Simulation summary

crystal; case; functional; remark; forward intrinsic coercive field (maximum-slope estimate from the switching path) [MV/cm]; homogeneous-switching coercive field from the path's steepest slope, backward [MV/cm]
polar orthorhombic (Pca21) Hf0.5Zr0.5O2 with Sc on 12.5% of the cation sites and compensating vacancies on 3.12% of the O sites; (111) film at 0% biaxial strain, one quasi-random Hf14Zr14Sc4O62 cell, uniform polarization reversal with the polar and spacer layers swapping roles; DFT-r2SCAN; "the same calculation in r2SCAN+rVV10 missed its lab check; real films switch at far lower fields"; 6.6; 4.3